compound & case & theory & remark & result \\
\hline
amorphous indium gallium oxide with an atomic In:Ga ratio of 1:5 & O atom (bonded to 3 Ga; 2.92 Å from the defect) at interstitial H (charge -1; as H on metal; nearest metals Ga at 1.5 Å, Ga at 2.7 Å, Ga at 2.9 Å, In at 3.2 Å and Ga at 3.3 Å) & HSE06 on r2SCAN geometries & such values missed their lab check; a learned potential made the glass; usually not the lowest form at this charge; includes a lasting rearrangement of the glass & NQCC C_Q for ¹⁷O 7.13 MHz \\
amorphous In-Ga oxide (In:Ga = 2:1) & O atom (bonded to 4 In; 3.74 Å from the defect) at interstitial H (charge +1; as a hydroxyl; nearest metals Ga at 2.4 Å, Ga at 2.4 Å, Ga at 2.4 Å, In at 2.8 Å and In at 2.9 Å) & LAK on r2SCAN geometries & such values missed their lab check; a learned potential made the glass & NQCC C_Q for ¹⁷O -1.54 MHz \\
amorphous gallium zinc oxide with an atomic Ga:Zn ratio of 5:1 & O atom (bonded to 3 Ga; 3.82 Å from the defect) at interstitial H (charge -1; as H on metal; nearest metals Ga at 1.7 Å, Ga at 1.8 Å, Ga at 2.8 Å, Ga at 3.0 Å and Ga at 3.6 Å) & HSE06 on r2SCAN geometries & such values missed their lab check; a learned potential made the glass; usually not the lowest form at this charge; includes a lasting rearrangement of the glass & NQCC C_Q for ¹⁷O 5.22 MHz \\
amorphous gallium zinc oxide with an atomic Ga:Zn ratio of 2:1 & O atom (bonded to 2 Ga and 1 Zn; 3.75 Å from the defect) at interstitial H (charge +1; as a hydroxyl; nearest metals Ga at 2.4 Å, Ga at 2.6 Å, Zn at 2.6 Å, Ga at 2.6 Å and Zn at 3.2 Å) & LAK on r2SCAN geometries & such values missed their lab check; a learned potential made the glass & NQCC C_Q for ¹⁷O 4.15 MHz \\
In-Ga-Zn oxide (amorphous, 4:1:1 metal atomic ratio) & O atom (bonded to 3 In and 1 Zn; 2.77 Å from the defect) at an O vacancy (charge 0; the missing O was bonded to 4 In; nearest metals In at 1.8 Å, In at 2.1 Å, In at 2.2 Å, In at 2.8 Å and In at 3.5 Å) & LAK on r2SCAN geometries & such values missed their lab check; a learned potential made the glass; includes a lasting rearrangement of the glass & NQCC C_Q for ¹⁷O -1.64 MHz \\
In-Ga-Zn oxide (amorphous, 1:3:2 metal atomic ratio) & O atom (bonded to 2 Ga and 1 Zn; 3.42 Å from the defect) at an O vacancy with one H 2.2 Å away (charge -1; as H on metal; the missing O was bonded to 3 Ga; the metals nearest to the vacant site are Ga at 1.6 Å, Ga at 1.6 Å, Ga at 2.5 Å, Ga at 3.2 Å and Ga at 3.3 Å) & LAK on r2SCAN geometries & such values missed their lab check; a learned potential made the glass; metals trap two of the electrons, and in HSE06 such forms are almost never as stable as charge +1 & NQCC C_Q for ¹⁷O 3.62 MHz \\
amorphous gallium zinc oxide with an atomic Ga:Zn ratio of 1:2 & O atom (bonded to 2 Ga and 1 Zn; 3.25 Å from the defect) at an O vacancy holding one H (charge +1; as H on metal; the missing O was bonded to 1 Ga and 3 Zn; nearest metals Ga at 1.8 Å, Zn at 2.3 Å, Zn at 2.4 Å, Zn at 2.5 Å and Zn at 3.6 Å) & LAK on r2SCAN geometries & such values missed their lab check; a learned potential made the glass; the sign means little, as η is near 1 & NQCC C_Q for ¹⁷O 3.93 MHz \\
amorphous In-Ga-Zn oxide (In:Ga:Zn = 3:1:1) & O atom (bonded to 2 In and 2 Zn at 1.98 to 2.18 Å), defect-free, quenched sample 8 & r2SCAN with semicore states & such values missed their lab check; a learned potential made the glass & NQCC C_Q for ¹⁷O 1.85 MHz \\
am-Ga2O3 & O atom (bonded to 3 Ga; 3.33 Å from the defect) at interstitial H (charge -1; as a hydroxyl; nearest metals Ga at 2.4 Å, Ga at 2.5 Å, Ga at 2.6 Å, Ga at 2.6 Å and Ga at 2.9 Å) & r²SCAN & such values missed their lab check; a learned potential made the glass; metals trap two of the electrons; includes a lasting rearrangement of the glass & NQCC C_Q for ¹⁷O 6.81 MHz; EFG asymmetry parameter η 0.14 \\
In-Ga-Zn oxide (amorphous, 1:4:1 metal atomic ratio) & O atom (bonded to 2 In and 1 Ga; 3.35 Å from the defect) at an O vacancy with one H 2.0 Å away (charge -1; as H on metal; the missing O was bonded to 1 In and 2 Ga; the metals nearest to the vacant site are Ga at 1.5 Å, In at 1.6 Å, Ga at 2.3 Å, Ga at 3.3 Å and Zn at 3.6 Å) & LAK on r2SCAN geometries & such values missed their lab check; a learned potential made the glass; metals trap two of the electrons, and in HSE06 such forms are almost never as stable as charge +1 & NQCC C_Q for ¹⁷O 5.32 MHz \\
amorphous indium gallium oxide with an atomic In:Ga ratio of 1:1 & O atom (bonded to 1 In and 2 Ga; 3.47 Å from the defect) at interstitial H (charge -1; as a hydroxyl; nearest metals Ga at 2.4 Å, In at 2.5 Å, In at 2.6 Å, Ga at 2.6 Å and Ga at 2.8 Å) & LAK on r2SCAN geometries & such values missed their lab check; a learned potential made the glass; it may ionize in a larger cell; metals trap two of the electrons, and in HSE06 such forms are almost never as stable as charge +1; includes a lasting rearrangement of the glass & NQCC C_Q for ¹⁷O 4.50 MHz \\
amorphous In-Ga-Zn oxide (In:Ga:Zn = 2:3:1) & O atom (of a hydroxyl; neighbours In at 2.23 Å (which has 6 O), In at 2.26 Å (5 O), In at 2.40 Å (6 O); H at 0.984 Å; 0.98 Å from the defect) at interstitial H (charge +1; as a hydroxyl; nearest metals Ga at 2.5 Å, In at 2.6 Å, In at 2.6 Å, In at 2.8 Å and Zn at 3.2 Å) & r²SCAN & such values missed their lab check; a learned potential made the glass; includes a lasting rearrangement of the glass & NQCC C_Q for ¹⁷O -4.98 MHz; EFG asymmetry parameter η 0.20 \\
In-Ga-Zn oxide (amorphous, 1:1:4 metal atomic ratio) & O atom (bonded to 1 In, 1 Ga and 2 Zn; 3.95 Å from the defect) at interstitial H (charge -1; as a hydroxyl; nearest metals Zn at 2.3 Å, Zn at 2.5 Å, Zn at 2.5 Å, Zn at 2.6 Å and Zn at 2.9 Å) & LAK on r2SCAN geometries & such values missed their lab check; a learned potential made the glass; metals trap two of the electrons, and in HSE06 such forms are almost never as stable as charge +1; includes a lasting rearrangement of the glass & NQCC C_Q for ¹⁷O 1.90 MHz \\
amorphous In-Zn oxide (In:Zn = 1:3) & O atom (bonded to 4 Zn; 3.04 Å from the defect) at an O vacancy holding two H (charge 0; as two H on metals; the missing O was bonded to 1 In and 3 Zn; nearest metals In at 2.0 Å, Zn at 2.1 Å, Zn at 2.1 Å, Zn at 2.3 Å and In at 3.3 Å) & LAK on r2SCAN geometries & such values missed their lab check; a learned potential made the glass & NQCC C_Q for ¹⁷O 2.18 MHz \\
amorphous gallium zinc oxide with an atomic Ga:Zn ratio of 1:5 & O atom (bonded to 2 Ga and 1 Zn; to 2 Ga and 2 Zn without the defect; 2.79 Å from the defect) at an O vacancy holding two H (charge 0; as two H on metals; the missing O was bonded to 2 Ga and 1 Zn; nearest metals Ga at 1.8 Å, Zn at 2.0 Å, Ga at 2.8 Å, Zn at 3.2 Å and Zn at 3.3 Å) & LAK on r2SCAN geometries & such values missed their lab check; a learned potential made the glass; includes a lasting rearrangement of the glass; the sign means little, as η is near 1 & NQCC C_Q for ¹⁷O -4.92 MHz \\
amorphous indium zinc oxide with an atomic In:Zn ratio of 1:5 & O atom (bonded to 1 In and 3 Zn at 2.00 to 2.24 Å), pristine, quenched model 5 & r2SCAN with semicore states & such values missed their lab check; a learned potential made the glass & NQCC C_Q for ¹⁷O -3.88 MHz \\
amorphous indium gallium oxide with an atomic In:Ga ratio of 1:2 & O atom (bonded to 3 Ga at 1.84 to 2.04 Å), pristine, quenched model 8 & LAK on r2SCAN geometries & such values missed their lab check; a learned potential made the glass & NQCC C_Q for ¹⁷O 3.83 MHz \\
In-Ga-Zn oxide (amorphous, 1:2:1 metal atomic ratio) & O atom (bonded to 2 Ga and 1 Zn; 3.36 Å from the defect) at an O vacancy holding one H (charge -1; as H on metal; the missing O was bonded to 1 In, 1 Ga and 1 Zn; nearest metals Ga at 1.6 Å, Zn at 1.7 Å, In at 2.5 Å, Zn at 3.2 Å and Ga at 3.2 Å) & LAK on r2SCAN geometries & such values missed their lab check; a learned potential made the glass; metals trap two of the electrons, and in HSE06 such forms are almost never as stable as charge +1 & NQCC C_Q for ¹⁷O 6.09 MHz \\
amorphous indium zinc oxide with an atomic In:Zn ratio of 2:1 & O atom (bonded to 3 In at 2.11 to 2.24 Å), pristine, quenched model 4 & LAK on r2SCAN geometries & such values missed their lab check; a learned potential made the glass & NQCC C_Q for ¹⁷O -3.63 MHz \\
In-Ga-Zn oxide (amorphous, 2:1:3 metal atomic ratio) & O atom (bonded to 2 In and 2 Zn; 3.80 Å from the defect) at an O vacancy (charge +2; the missing O was bonded to 2 In and 2 Zn; nearest metals Zn at 2.1 Å, In at 2.3 Å, In at 2.3 Å, Zn at 2.4 Å and Zn at 3.5 Å) & HSE06 on r2SCAN geometries & such values missed their lab check; a learned potential made the glass & NQCC C_Q for ¹⁷O -4.08 MHz \\
amorphous indium zinc oxide with an atomic In:Zn ratio of 1:1 & O atom (bonded to 2 In and 2 Zn; 3.39 Å from the defect) at an O vacancy with one H 3.6 Å away (charge -1; as H on metal; the missing O was bonded to 1 In and 3 Zn; the metals nearest to the vacant site are In at 2.0 Å, Zn at 2.1 Å, In at 2.4 Å, In at 2.6 Å and Zn at 3.1 Å) & HSE06 on r2SCAN geometries & such values missed their lab check; a learned potential made the glass; it may ionize in a larger cell; metals trap two of the electrons, and in HSE06 such forms are almost never as stable as charge +1 & NQCC C_Q for ¹⁷O -3.85 MHz \\
In-Ga-Zn oxide (amorphous, 2:2:1 metal atomic ratio) & O atom (bonded to 2 In and 1 Ga; 3.46 Å from the defect) at interstitial H (charge -1; as a hydroxyl; nearest metals In at 2.6 Å, Ga at 2.7 Å, In at 2.8 Å, Ga at 2.8 Å and In at 2.8 Å) & LAK on r2SCAN geometries & such values missed their lab check; a learned potential made the glass; metals trap two of the electrons, and in HSE06 such forms are almost never as stable as charge +1; includes a lasting rearrangement of the glass & NQCC C_Q for ¹⁷O 5.04 MHz \\
In-Ga-Zn oxide (amorphous, 1:3:6 metal atomic ratio) & O atom (bonded to 2 Ga and 1 Zn; 3.02 Å from the defect) at interstitial H (charge +1; as a hydroxyl; nearest metals Zn at 2.4 Å, Zn at 2.4 Å, Zn at 2.6 Å, Ga at 2.8 Å and Zn at 2.8 Å) & r²SCAN & such values missed their lab check; a learned potential made the glass; includes a lasting rearrangement of the glass & NQCC C_Q for ¹⁷O 5.60 MHz; EFG asymmetry parameter η 0.17 \\
amorphous gallium zinc oxide with an atomic Ga:Zn ratio of 1:1 & O atom (bonded to 1 Ga and 3 Zn; 2.90 Å from the defect) at an O vacancy holding one H (charge +1; as H on metal; the missing O was bonded to 1 Ga and 3 Zn; nearest metals Zn at 1.7 Å, Zn at 2.0 Å, Ga at 2.1 Å, Zn at 2.9 Å and Ga at 3.4 Å) & HSE06 on r2SCAN geometries & such values missed their lab check; a learned potential made the glass & NQCC C_Q for ¹⁷O -3.28 MHz \\